α-In2Se3-type monolayer of In2SSe2 (Se-In-S-In-Se from the bottom), saddle point of whole-cell coherent switching, frozen lattice by r²SCAN+rVV10 (remark: not checked against measurements) → closest In–S contact around 6-coordinate In 2.57 Å, distance from 6-coordinate In to its farthest S neighbor 3.33 Å, closest In–Se contact around 6-coordinate In 2.62 Å, distance from 6-coordinate In to its farthest Se neighbor 2.69 Å